clean (100)-oriented TiN surface, reaction [C3H3N2]* + Ru(EtCp)2 → EtCp* + [C3H3N2]Ru(EtCp)* (Ru(EtCp)2 = bis(ethylcyclopentadienyl)ruthenium) at a full inhibitor layer of imidazole (bound by imidazole → C3H3N2* + ½ H2; 3.9 per nm²), 1.78 nm² cell, gas at 10 Pa | transition-state theory on r²SCAN+rVV10 (remark: not checked against measurements; from a constrained structure, not a true saddle; other bonds change too; with estimated vibrations) | Arrhenius activation energy of the reaction from the adsorbed state at 250 °C: 1.58 eV | log10 A (s⁻¹), reaction from the adsorbed state, 250 °C: 13.5 | log10 of the surface reaction rate constant relative to the adsorbed state, k in s⁻¹, T = 250 °C: -1.8 | log10 of the reverse rate constant in s⁻¹ at 250 °C: 0.8 | log10 of the site-normalized forward reaction rate in s⁻¹ at 250 °C, treating the reaction as irreversible: -8.3
amorphous HfO2 with 6.7 OH/nm², tetrakis(dimethylamido)hafnium adsorbed on a full inhibitor layer of (3-aminopropyl)triethoxysilane (bound by APTES + H* → SiC7H18NO2* + C2H6O; 1.7 per nm²), 1.19 nm² cell, gas at 10 Pa | transition-state theory on ωB97M-V//r²SCAN+rVV10 (remark: not checked against measurements; one patch of a glass that a learned potential made; with estimated vibrations) | log10 θeq of the intact molecule at 250 °C, neglecting reactions: -6.1
bare Ru(0001) slab, reaction TiBr4 → TiBr3* + Br* at a full inhibitor layer of (dimethylamino)trimethylsilane (bound by SiMe3(NMe2) → SiC5H14N* + ½ H2; 1.9 per nm²), less one molecule per cell,, 1.57 nm² cell | r²SCAN+rVV10 (remark: not checked against measurements; other bonds change too; the inhibitors move aside, over an unknown barrier) | energy change of reaction from isolated reactants to adsorbed products: -4.15 eV
bare W(110) slab, MoCl5 adsorbed on a full inhibitor layer of (3-aminopropyl)triethoxysilane (bound by APTES → SiC7H18NO2* + C2H5O*; 1.3 per nm²), 1.48 nm² cell | transition-state theory on rev-vdW-DF2//r²SCAN+rVV10 (remark: not checked against measurements; the adsorbed precursor is ionized, so this holds only at about one per cell; the reference layer relaxed to a lower form; with estimated vibrations) | Arrhenius activation energy of molecular desorption at 400 °C: 2.07 eV | log10(k_des/s⁻¹) for molecular desorption at 250 °C: -3.2 | log10(k_des/s⁻¹) for molecular desorption at 400 °C: 1.3 | log10(k_des/s⁻¹) for molecular desorption at 550 °C: 4.1
amorphous SiO2 with 4.1 OH per nm², reaction O-H* + AlHMe2 → O-AlHMe* + CH4 (AlHMe2 = hydridodimethylaluminium) at a full inhibitor layer of (dimethylamino)trimethylsilane (bound by SiMe3(NMe2) + H* → SiC3H9* + C2H7N; 2.8 per nm²), less one molecule per cell,, 1.45 nm² cell, gas at 10 Pa | transition-state theory on HSE06-D3(BJ)//r²SCAN+rVV10 (remark: not checked against measurements; one patch of a glass that a learned potential made; the slab has a lower form; with estimated vibrations) | Arrhenius activation energy of the reaction from the adsorbed state at 250 °C: 0.71 eV | log10 of the surface reaction rate constant relative to the adsorbed state, k in s⁻¹, T = 250 °C: 6.4 | log10 of the reverse rate constant in s⁻¹ at 250 °C: -10.7 | −kB d ln k_des/d(1/T) of the gaseous product at 250 °C: 0.11 eV | log10 of the desorption rate constant of the gaseous product in s⁻¹ at 250 °C: 11.9 | log10 of the reaction probability at 250 °C: -3.6